Calculated properties

Ce2Os2Si2C (C2/m, no. 12) was studied in r2SCAN, where its ΔH_f equals -0.7 eV atom⁻¹.
Within r2SCAN, Rb2BaNpO5 (Immm, no. 71) is found to have a ΔH_f of -2.7 eV atom⁻¹.